Computed values

[PBEsol] PbRu₃O₈ (#65): theoretical band-gap energy = 0.00 eV
[PBE0@PBE] distorted antiperovskite Ca₃NAs, +1.5% biaxial strain in the (010) plane, other dimensions held: theoretical band-gap energy = 2.62 eV